- bare Ir(111) surface, band of the in-plane vibration of H bonded to three Ir (the higher in wavenumber of 2 such; one mode per cell) at the reacting site before the step OMe* + H* → MeOH (earlier: MeOH dissociates at a bond to H), cell area 1.0 nm²: DFT-PBEsol (remark: not checked against measurements) infrared intensity per cell for polarization perpendicular to the surface 0.0 km/mol
- near-interface V_W in a-HfO2/1L WS2, 3.1 Å into the monolayer WS2 from interface 2, at a site bonded to 6 S, Fermi level at the VBM of monolayer WS2, against bcc W: HISS (remark: one site in one model; the carrier is trapped on other atoms nearby; a hybrid's energy for a metal is a doubtful reference; not checked against measurements) E^f (q = -1) 8.43 eV, E^f (q = -2) 9.71 eV, E^f (q = -3) 11.63 eV
- In-Zn-O in the amorphous phase (In:Zn at. ratio 1:2), O atom (bonded to 1 In and 2 Zn; 3.84 Å from the defect) at interstitial H (charge -1; as H on metal; nearest metals Zn at 1.6 Å, In at 1.8 Å, Zn at 2.4 Å, Zn at 2.9 Å and Zn at 3.1 Å): DFT-r2SCAN (remark: such values missed their lab check; a learned potential made the glass; usually not the lowest form at this charge) ¹⁷O NMR quadrupolar coupling parameter C_Q 5.42 MHz, asymmetry ηQ of the quadrupole coupling tensor 0.42
- pristine Al(111), ordered monolayer of the phosphonic acid C4H11O3P (R-PO(OH)2 → RPO3* + H2, R = butyl), Γ = 4.15 molecules nm⁻², 2/cell: r2SCAN+rVV10 on rev-vdW-DF2 geometries (remark: not checked against measurements) work function of the surface without the monolayer 4.15 eV
- a-Al2O3/a-SiO2 stack, O atom (bonded to 1 Si at 1.63 Å and 1 Al at 1.69 Å with an angle of 124°; 4.7 Å from the defect's centre; 0.8 Å into the amorphous SiO2 from the interface) at interstitial H (charge -1; 2.2 Å into the amorphous Al2O3 from the interface) in a stack: DFT-HSE06 (remark: one small model of the interface; includes a wider rearrangement of the stack) O IAO charge (ground state) -0.93 e
- α-cristobalite SiO2(101) surface with 4.9 single silanol groups per nm², band of the Si-O stretch of O bonded to Hf and Si (mixed with the Hf-O stretch of O bonded to Hf and Si; one mode per cell) at the reacting site after the step O-Hf(NEtMe)(OH)2* + H2O → O-Hf(OH)3* + HNEtMe (earlier: Hf(NEtMe)4 binds at O-H and loses NEtMe as HNEtMe, then H2O replaces the grafted group's NEtMe with OH, releasing HNEtMe (twice)), cell area 1.6 nm²: rev-vdW-DF2 (remark: the product may have lower forms) ⟨d⟩ of the stretching bonds 1.621 Å
- the reaction WO(C2H5)F3* → WOF3* + C2H5* on W(110): optB88-vdW//rev-vdW-DF2 (remark: the same calculation in rev-vdW-DF2 missed its lab check) activation barrier relative to the adsorbed reactant 0.62 eV
- the transition state of the gas-phase ligand exchange W(CH3)6 + Si2H6 → WH(CH3)5 + CH3SiH2SiH3, singlet path: ωB97X-D3(BJ) interatomic distance R(Si-C) of the incipient bond 2.00 Å, Mayer bond order of the developing silicon–carbon bond 0.81
- (V_O + N) near the interface of amorphous SiO2 with overlying monoclinic HfO2(001), m-HfO2 side of interface 2, defect-interface separation 0.8 Å: DFT-HSE06 (remark: one site in one model; a lower state of another sort isn't counted; not checked against measurements) passivation reaction energy (negative if exothermic) exchanging atoms with N2 molecules (Fermi level at mid-gap of monoclinic HfO2) 1.08 eV, passivation reaction energy (negative if exothermic) from NH3, releasing 3/2 H2 (Fermi level at mid-gap of monoclinic HfO2) 2.19 eV
- In-Ga-O in the amorphous phase (In:Ga at. ratio 2:1), In atom (bonded to 6 O; to 5 O without the defect; 2.80 Å from the defect) at interstitial H (charge -1; as a hydroxyl; nearest metals Ga at 2.5 Å, In at 2.7 Å, In at 2.8 Å, In at 3.0 Å and In at 3.1 Å): LAK on r2SCAN geometries (remark: such values missed their lab check, which had only other elements; a learned potential made the glass; it may ionize in a larger cell; metals trap two of the electrons, and in HSE06 such forms are almost never as stable as charge +1; includes a lasting rearrangement of the glass) ¹¹⁵In quadrupolar coupling constant C_Q -197 MHz
- pristine InP(110) surface, etch step *InCl + Cl2(g) → *InCl-Cl + Cl (on 1 P), where Cl is shared with In (Cl2 splitting its Cl-Cl bond; once the site has reacted with 1 Cl2), 1.47 nm² surface cell: rev-vdW-DF2//r2SCAN+rVV10 (remark: not checked against measurements) adsorption energy of the reactant in the initial state, negative when bound -0.75 eV, E(product) − E(separated reactants) -2.27 eV
- polar o-phase ZrO2 (Pca21, No. 29) with Se at an anion-site fraction of 3.12%, supercell of Zr32O62Se2, σij = 0 for all components: r2SCAN+rVV10 mean BEC of Zr 5.38 e, mean BEC of O -2.72 e, mean BEC of Se -1.83 e